Calculated properties

PBEsol ΔSCF on r2SCAN+rVV10 geometries run on β-Si3N4(0001) slab terminated by 6.0 NH2 and 6.0 NH per square nanometer of surface, surface N atom (bonded to 2 Si, and to Hf of the adsorbate; 1.5 Å below the adsorbate-free surface's top heavy atom) beside the adsorbed product of the step Hf-N-H* + SiH2Cl2 → Hf-N-SiH2Cl* + HCl (earlier: HfCl4 binds at N-H and loses Cl as HCl, then NH3 replaces the grafted group's Cl with NH2, releasing HCl (three times)), surface coverage 0.67 nm⁻² (remark: its lab check passed, but had no case like this; the product may have lower forms) finished: BE(N 1s) relative to E_vac of the surface prior to adsorption (single-line experimental calibration) = 399.85 eV, nitrogen 1s core-electron binding energy shift (ΔCEBE) from the same level in the substrate = -0.71 eV
r2SCAN ΔSCF on r2SCAN+rVV10 geometries run on α-cristobalite SiO2(101) with 4.9 single silanols per nm², N atom (in C6H18HfN3OZn; bonded to 2 C, Zn and Hf) of the adsorbed product of the step Zn-O-H* + Hf(NMe2)4 → Zn-O-Hf(NMe2)3* + HNMe2 (earlier: ZnMe2 binds at O-H and loses Me as CH4, then H2O replaces the grafted group's Me with OH, releasing CH4), coverage 0.61 per nm² (remark: its lab check passed, but had no case like this; the product may have lower forms) finished: BE(N 1s) relative to E_vac of the surface prior to adsorption (single-line experimental calibration) = 404.30 eV
PBEsol ΔSCF on r2SCAN+rVV10 geometries run on Ru(0001), with a quarter layer of O in hcp hollows (2×2), N atom (bonded to 3 C and Al) of intact adsorbed AlH3(NMe3), coverage 0.99 per nm² (remark: its lab check passed, but had no case like this; at best metastable, as a reacted form is lower; the hole is probably overscreened in this small cell) finished: N 1s core-level binding energy relative to E_F (calibrated against one experimental peak) = 400.29 eV